{"formula": "LaMoO4", "sg": "P21/c", "xc": "HSE06, on the structure from r2SCANh, of the electrons alone, at long wavelengths", "n (HSE06)": 2.316, "birefringence Δn calculated with HSE06": 0.325}
{"formula": "chalcopyrite BeSiAs2", "xc": "r²SCAN", "κ_L along a at 300 K (BTE, r2SCAN) [W m⁻¹ K⁻¹]": 122.75, "component of the lattice thermal conductivity tensor along b at 300 K (DFT-r2SCAN, BTE) [W m⁻¹ K⁻¹]": 122.75, "κ_ph ∥ c (300 K, BTE, r2SCAN) [W m⁻¹ K⁻¹]": 124.28, "Λ at κ_cum/κ_L = 0.5 (r2SCAN phonon BTE, 300 K) [nm]": 383.8, "isotopically pure average lattice thermal conductivity at 300 K (r2SCAN, BTE) [W m⁻¹ K⁻¹]": 124.45, "Γ_4ph/Γ_total of heat-carrying phonons (r2SCAN, 300 K) [%]": 14.12}